orthorhombic VCr2Co6Al3 [Immm, #71] by r²SCAN -> mean V–neighbor distance (8 nearest neighbors) 2.436 angstrom
TaV3Nb2Ru2 [Fmmm] by r²SCAN -> mean V–neighbor distance (8 nearest neighbors) 2.689 angstrom